Computed values

We ran r²SCAN ΔSCF on an indium–copper defect pair (In_Si–Cu_i) in silicon (Si) (charge 0, atom: In with 4 Si at 2.50 to 2.60 Å and 1 Cu at 2.69 Å, part of the defect) (remark: such values missed their lab check, which had only other elements; one k-point can split like atoms by about 0.3 eV) and found that its In 3d core-level shift with respect to In_Si in the -1 charge state is 0.50 eV, its initial-state component of the In 3d XPS chemical shift, referenced to indium substituting for silicon in the -1 charge state is 0.50 eV and its final-state screening term in ΔE_B(In 3d) relative to In_Si(q = -1) is 0.00 eV.
We ran LAK ΔSCF on r²SCAN geometries on an In atom (neighbours O at 2.00, 2.13, 2.25 and 2.32 Å; H at 1.80 and 2.36 Å; nearest metal Zn at 2.96 Å; 1.8 Å from the defect) at an O vacancy holding two H (charge 0; as two H on metals; the missing O was bonded to 4 In; nearest metals In at 2.1 Å, In at 2.2 Å, In at 2.2 Å, In at 2.3 Å and Zn at 3.5 Å) in amorphous In-Zn oxide (In:Zn = 1:1) (remark: not checked against measurements; a learned potential made the glass) and found that its ΔE_B(In 3d) with respect to the pristine-film In average is 0.00 eV.
When an In atom (neighbours O at 2.08, 2.13, 2.15, 2.18 and 2.20 Å; nearest metal In at 3.25 Å; 2.57 Å from the defect) at interstitial H (charge +1; as a hydroxyl; nearest metals In at 2.6 Å, In at 2.6 Å, In at 2.7 Å, In at 3.1 Å and In at 3.3 Å) in In2O3 in the amorphous state is calculated with r²SCAN ΔSCF (remark: not checked against measurements; a learned potential made the glass; without the cell's charged background, about 0.2 eV higher per unit of positive charge), the ΔE_B(In 3d) with respect to the pristine-film In average is 0.11 eV.
We ran r²SCAN ΔSCF on an In atom (neighbours O at 2.14, 2.18, 2.20, 2.22 and 2.47 Å; H at 1.86 Å; nearest metal Zn at 2.96 Å; 1.86 Å from the defect) at interstitial H (charge -1; as H on metal; nearest metals In at 1.9 Å, Zn at 1.9 Å, Zn at 2.4 Å, In at 2.5 Å and Ga at 3.2 Å) in amorphous In-Ga-Zn oxide (In:Ga:Zn = 5:1:6) (remark: not checked against measurements; a learned potential made the glass; usually not the lowest form at this charge; without the cell's charged background, about 0.2 eV higher per unit of positive charge) and found that its ΔE_B(In 3d) with respect to the pristine-film In average is -0.13 eV.
We ran r²SCAN ΔSCF on an In atom (neighbours O at 2.13, 2.17, 2.21, 2.22, 2.23 and 2.25 Å; nearest metal Zn at 3.07 Å; 2.38 Å from the defect) at interstitial H (charge +1; as a hydroxyl; nearest metals In at 2.4 Å, In at 2.6 Å, In at 2.7 Å, Zn at 2.7 Å and In at 3.1 Å) in a-InGaZnO (In:Ga:Zn = 4:1:1) (remark: not checked against measurements; a learned potential made the glass; without the cell's charged background, about 0.2 eV higher per unit of positive charge) and found that its ΔE_B(In 3d) with respect to the pristine-film In average is 0.31 eV.
When an In atom (with a share of the trapped electrons; neighbours O at 2.14 and 2.20 Å; nearest metal Zn at 2.62 Å; 3.81 Å from the defect) at an O vacancy holding one H (charge -1; as H on metal; the missing O was bonded to 1 Ga and 2 Zn; nearest metals Ga at 1.9 Å, Zn at 2.0 Å, Zn at 2.5 Å, Zn at 3.5 Å and Zn at 3.6 Å) in a-InGaZnO (In:Ga:Zn = 1:1:4) is calculated with r²SCAN ΔSCF (remark: not checked against measurements; a learned potential made the glass; metals trap two of the electrons, and in HSE06 such forms are almost never as stable as charge +1; includes a lasting rearrangement of the glass; without the cell's charged background, about 0.2 eV higher per unit of positive charge), the ΔE_B(In 3d) with respect to the pristine-film In average is -0.01 eV.
We ran r²SCAN ΔSCF on an In atom (neighbours O at 2.16, 2.18, 2.22, 2.23, 2.46 and 2.53 Å; H at 1.78 Å; nearest metal Zn at 2.97 Å; 1.78 Å from the defect) at interstitial H (charge -1; as H on metal; nearest metals In at 1.8 Å, In at 2.1 Å, Zn at 2.3 Å, In at 3.2 Å and In at 3.3 Å) in a-InGaZnO (In:Ga:Zn = 5:1:3) (remark: not checked against measurements; a learned potential made the glass; usually not the lowest form at this charge; includes a lasting rearrangement of the glass; without the cell's charged background, about 0.2 eV higher per unit of positive charge) and found that its ΔE_B(In 3d) with respect to the pristine-film In average is -0.38 eV.
We ran r²SCAN ΔSCF on an In atom (neighbours O at 2.02, 2.06, 2.08, 2.20 and 2.56 Å; nearest metal Ga at 3.33 Å) in a-InGaZnO (In:Ga:Zn = 1:4:1) (defect-free, quenched sample 1) (remark: not checked against measurements; a learned potential made the glass) and found that its ΔE_B(In 3d) with respect to the pristine-film In average is 0.12 eV.
We ran HSE06 ΔSCF on an In atom (bonded to 6 O at 2.06 to 2.33 Å; 3.5 Å from the defect's centre; 4.3 Å into the amorphous InGaZnO4 from the interface) at a Ga vacancy with added 2 H (charge +1; 2.0 Å into the amorphous InGaZnO4 from the interface) in a stack of all-amorphous Al2O3-on-InGaZnO4 stack (remark: atoms' shifts narrowly missed their lab check; one small model of the interface; includes a wider rearrangement of the stack; a lower structure may be missing) and found that its In 3d BE shift (reference: mean peak position inside the amorphous InGaZnO4, defect absent) is -0.05 eV.
We ran HSE06 ΔSCF on r²SCAN geometries on an In atom (neighbours O at 2.07, 2.09, 2.11, 2.18 and 2.21 Å; nearest metal In at 3.17 Å; 2.94 Å from the defect) at interstitial H (charge +1; as a hydroxyl; nearest metals Zn at 2.2 Å, Ga at 2.5 Å, In at 2.6 Å, In at 2.9 Å and In at 2.9 Å) in a-InGaZnO (In:Ga:Zn = 3:1:2) (remark: not checked against measurements; a learned potential made the glass; without the cell's charged background, about 0.2 eV higher per unit of positive charge) and found that its ΔE_B(In 3d) with respect to the pristine-film In average is 0.05 eV.
We ran r²SCAN ΔSCF on a random atom in a-InGaZnO (In:Ga:Zn = 1:2:1) (defect-free) (remark: not checked against measurements; a learned potential made the glass) and found that its maximum ΔE_B(In 3d) over 8 sites, referenced to the mean for In in the defect-free film is 0.59 eV, its 1-sigma scatter of the indium 3d core-electron binding energy shift (ΔCEBE) across 8 sites is 0.36 eV, its mean In 3d core-level binding-energy shift over the 5 sites bonded to 5 O (relative to the In mean in the defect-free film) is 0.24 eV, its mean In 3d core-level binding-energy shift over the 3 sites bonded to 6 O (relative to the In mean in the defect-free film) is -0.26 eV, its O 1s BE shift vs. the defect-free film's O mean (average of 32 sites) is 0.06 eV and its O 1s core-level binding energy shift relative to the O average in the defect-free film (minimum over 32 sites) is -0.84 eV.
When an In atom (with a share of the trapped electrons; neighbours O at 2.13, 2.14 and 2.53 Å; nearest metal Ga at 2.77 Å; 3.12 Å from the defect) at interstitial H (charge -1; as a hydroxyl; nearest metals Ga at 2.4 Å, Zn at 2.5 Å, In at 3.1 Å, Ga at 3.4 Å and Zn at 3.6 Å) in InGaZnO4 (amorphous, low density, 5.53 g/cm³) is calculated with HSE06 ΔSCF on r²SCAN geometries (remark: not checked against measurements; a learned potential made the glass; metals trap two of the electrons, and in HSE06 such forms are almost never as stable as charge +1; includes a lasting rearrangement of the glass; without the cell's charged background, about 0.2 eV higher per unit of positive charge), the ΔE_B(In 3d) with respect to the pristine-film In average is -0.21 eV.
We ran r²SCAN ΔSCF on HSE06 geometries on an In atom (bonded to 5 O at 2.06 to 2.33 Å; 2.2 Å from the defect's centre; 1.1 Å into the amorphous In3GaZn2O8 from the interface) at an O vacancy with added 2 H (charge +4; 0.3 Å into the amorphous In3GaZn2O8 from the interface) in a stack of amorphous Al2O3 on amorphous In3GaZn2O8 (remark: atoms' shifts narrowly missed their lab check; one small model of the interface; includes a wider rearrangement of the stack; the passivant doesn't stay bonded at the defect; a lower structure may be missing) and found that its In 3d BE shift (reference: mean peak position inside the amorphous In3GaZn2O8, defect absent) is 0.71 eV.
We ran r²SCAN ΔSCF on an In atom (with a share of the trapped electrons; neighbours O at 2.10, 2.11 and 2.16 Å; nearest metal Zn at 2.65 Å; 2.86 Å from the defect) at interstitial H (charge -1; as a hydroxyl; nearest metals In at 2.6 Å, In at 2.8 Å, Zn at 2.8 Å, In at 2.9 Å and Zn at 3.0 Å) in amorphous In-Ga-Zn oxide (In:Ga:Zn = 4:2:3) (remark: not checked against measurements; a learned potential made the glass; it may ionize in a larger cell; metals trap two of the electrons, and in HSE06 such forms are almost never as stable as charge +1; without the cell's charged background, about 0.2 eV higher per unit of positive charge) and found that its ΔE_B(In 3d) with respect to the pristine-film In average is -0.83 eV.
We ran r²SCAN ΔSCF on a metal with a share of the trapped electrons at an O vacancy (charge 0) in a-InGaZnO (In:Ga:Zn = 2:3:1) (remark: not checked against measurements; a learned potential made the glass; some sites may ionize in a larger cell) and found that its average In 3d binding energy shift for 5 sites occupied by In, with respect to the In average in the defect-free film is -0.62 eV, its minimum In 3d core-level shift (CLS) across 5 In sites, referenced to the mean In binding energy in the defect-free film is -1.17 eV, its In 3d core-level shift (CLS) from the mean In 3d BE of the defect-free film, maximum across the 5 sites that are In is -0.14 eV and its 1-standard-deviation spread of the In 3d XPS chemical shift over the 5 sites at which that atom is indium is 0.43 eV.
When an In atom (neighbours O at 2.09, 2.13, 2.20, 2.30 and 2.48 Å; H at 1.84 Å; nearest metal In at 3.18 Å; 1.84 Å from the defect) at an O vacancy holding one H (charge +1; as H on metal; the missing O was bonded to 4 In; nearest metals In at 2.1 Å, In at 2.2 Å, In at 2.6 Å, In at 3.0 Å and In at 3.5 Å) in amorphous indium-zinc oxide (2:1 In:Zn) is calculated with LAK ΔSCF on r²SCAN geometries (remark: not checked against measurements; a learned potential made the glass; without the cell's charged background, about 0.2 eV higher per unit of positive charge), the ΔE_B(In 3d) with respect to the pristine-film In average is 0.05 eV.
We ran HSE06 ΔSCF on an In atom (bonded to 5 O at 1.98 to 2.24 Å; 0.2 Å into the amorphous SiO2 from the interface) in a stack of all-amorphous SiO2-on-InGaZnO4 stack (remark: atoms' shifts narrowly missed their lab check; one small model of the interface; includes this model's interface dipole) and found that its In 3d core-electron binding energy shift (ΔCEBE), with the a-InGaZnO4 interior average set to zero is 0.32 eV.
When an In atom (neighbours O at 2.08, 2.09, 2.13, 2.18 and 2.20 Å; nearest metal Ga at 2.88 Å; 2.38 Å from the defect) at an O vacancy (charge +2; the missing O was bonded to 1 In and 2 Ga; nearest metals Ga at 2.0 Å, In at 2.4 Å, Ga at 2.5 Å, Ga at 3.4 Å and Ga at 3.7 Å) in amorphous indium-gallium oxide (1:5 In:Ga) is calculated with r²SCAN ΔSCF (remark: not checked against measurements; a learned potential made the glass; the structure isn't a minimum in HSE06; includes a lasting rearrangement of the glass; without the cell's charged background, about 0.2 eV higher per unit of positive charge), the ΔE_B(In 3d) with respect to the pristine-film In average is 0.63 eV.
When an In atom (with a share of the trapped electrons; neighbours O at 2.17, 2.19, 2.28, 2.28 and 2.41 Å; nearest metal Zn at 2.83 Å; 2.04 Å from the defect) at an O vacancy (charge 0; the missing O was bonded to 2 In and 3 Zn; nearest metals Zn at 2.0 Å, In at 2.0 Å, Zn at 2.1 Å, In at 2.2 Å and Zn at 2.5 Å) in amorphous indium-zinc oxide (1:2 In:Zn) is calculated with r²SCAN ΔSCF (remark: not checked against measurements; a learned potential made the glass; it may ionize in a larger cell), the ΔE_B(In 3d) with respect to the pristine-film In average is -0.64 eV.
We ran r²SCAN ΔSCF on HSE06 geometries on an In atom (bonded to 3 O at 2.04 to 2.13 Å and 1 N at 2.31 Å; bonded to the added N; 5.9 Å into the amorphous InGa3Zn2O8 from the interface) at an O vacancy with added N (charge +1; 6.7 Å into the amorphous InGa3Zn2O8 from the interface) in a stack of all-amorphous HfO2-on-InGa3Zn2O8 stack (remark: atoms' shifts narrowly missed their lab check; one small model of the interface; includes a wider rearrangement of the stack) and found that its In 3d core-level shift (CLS) referenced to the same atom in the defect-free cell is 0.07 eV.
When an In atom (neighbours O at 2.15, 2.17, 2.18, 2.18, 2.22 and 2.22 Å; nearest metal In at 3.14 Å; 2.91 Å from the defect) at interstitial H (charge +1; as a hydroxyl; nearest metals In at 2.5 Å, In at 2.6 Å, In at 2.8 Å, In at 2.9 Å and In at 2.9 Å) in a-InGaZnO (In:Ga:Zn = 10:1:1) is calculated with r²SCAN ΔSCF (remark: not checked against measurements; a learned potential made the glass; the structure isn't a minimum in HSE06; includes a lasting rearrangement of the glass; without the cell's charged background, about 0.2 eV higher per unit of positive charge), the ΔE_B(In 3d) with respect to the pristine-film In average is -0.30 eV.
We ran HSE06 ΔSCF on r²SCAN geometries on an In atom (with a share of the trapped electrons; neighbours O at 2.15, 2.19, 2.20 and 2.20 Å; nearest metal Ga at 2.57 Å; 2.91 Å from the defect) at interstitial H (charge -1; as a hydroxyl; nearest metals Ga at 2.3 Å, In at 2.7 Å, Ga at 2.9 Å, In at 2.9 Å and Ga at 2.9 Å) in a-InGaZnO (In:Ga:Zn = 2:2:1) (remark: not checked against measurements; a learned potential made the glass; metals trap two of the electrons, and in HSE06 such forms are almost never as stable as charge +1; without the cell's charged background, about 0.2 eV higher per unit of positive charge) and found that its ΔE_B(In 3d) with respect to the pristine-film In average is -0.41 eV.
We ran r²SCAN ΔSCF on an In atom (with a share of the trapped electrons; neighbours O at 2.10, 2.17, 2.18, 2.23 and 2.38 Å; nearest metal Ga at 3.06 Å; 2.55 Å from the defect) at interstitial H (charge -1; as a hydroxyl; nearest metals Ga at 2.5 Å, In at 2.6 Å, Ga at 2.7 Å, In at 2.7 Å and In at 3.5 Å) in amorphous indium-gallium oxide (1:2 In:Ga) (remark: not checked against measurements; a learned potential made the glass; metals trap two of the electrons, and in HSE06 such forms are almost never as stable as charge +1; includes a lasting rearrangement of the glass; without the cell's charged background, about 0.2 eV higher per unit of positive charge) and found that its ΔE_B(In 3d) with respect to the pristine-film In average is -0.36 eV.
When an In atom (with a share of the trapped electrons; neighbours O at 2.13, 2.28 and 2.31 Å; nearest metal In at 3.19 Å; 3.54 Å from the defect) at interstitial H (charge -1; as a hydroxyl; nearest metals Zn at 2.4 Å, Zn at 2.5 Å, In at 2.7 Å, In at 2.7 Å and In at 3.5 Å) in amorphous indium-zinc oxide (5:1 In:Zn) is calculated with LAK ΔSCF on r²SCAN geometries (remark: not checked against measurements; a learned potential made the glass; it may ionize in a larger cell; metals trap two of the electrons, and in HSE06 such forms are almost never as stable as charge +1; includes a lasting rearrangement of the glass; without the cell's charged background, about 0.2 eV higher per unit of positive charge), the ΔE_B(In 3d) with respect to the pristine-film In average is -0.41 eV.
We ran PBEsol ΔSCF on r²SCAN geometries on phosphorus-site oxygen in indium phosphide (InP) (charge +1, atom: In with 1 O at 2.34 Å and 3 P at 2.57 Å, 2.3 Å from the defect) (remark: such values missed their lab check, which had only other elements; one k-point can split like atoms by about 0.3 eV) and found that its ΔE_B(In 3d) relative to the perfect crystal is 0.58 eV.
We ran LAK ΔSCF on r²SCAN geometries on an In atom (neighbours O at 2.12, 2.13, 2.13, 2.19, 2.25 and 2.28 Å; nearest metal In at 3.19 Å) in amorphous indium-gallium oxide (3:1 In:Ga) (defect-free, quenched sample 3) (remark: not checked against measurements; a learned potential made the glass) and found that its ΔE_B(In 3d) with respect to the pristine-film In average is -0.33 eV.
When an In atom (with a share of the trapped electrons; neighbours O at 2.05, 2.12, 2.22 and 2.36 Å; nearest metal In at 2.74 Å; 2.78 Å from the defect) at interstitial H (charge -1; as a hydroxyl; nearest metals Ga at 2.4 Å, In at 2.7 Å, In at 2.8 Å, Zn at 3.0 Å and In at 3.0 Å) in a-InGaZnO (In:Ga:Zn = 1:1:2) is calculated with HSE06 ΔSCF on r²SCAN geometries (remark: not checked against measurements; a learned potential made the glass; it may ionize in a larger cell; metals trap two of the electrons, and in HSE06 such forms are almost never as stable as charge +1; includes a lasting rearrangement of the glass; without the cell's charged background, about 0.2 eV higher per unit of positive charge), the ΔE_B(In 3d) with respect to the pristine-film In average is -0.51 eV.
When an In atom (neighbours O at 2.02, 2.11, 2.19 and 2.19 Å; H at 1.91 Å; nearest metal In at 3.04 Å; 1.91 Å from the defect) at interstitial H (charge -1; as H on metal; nearest metals In at 1.9 Å, In at 1.9 Å, Ga at 2.7 Å, Zn at 3.0 Å and Zn at 3.0 Å) in amorphous In-Ga-Zn oxide (In:Ga:Zn = 3:1:1) is calculated with r²SCAN ΔSCF (remark: not checked against measurements; a learned potential made the glass; usually not the lowest form at this charge; includes a lasting rearrangement of the glass; without the cell's charged background, about 0.2 eV higher per unit of positive charge), the ΔE_B(In 3d) with respect to the pristine-film In average is 0.06 eV.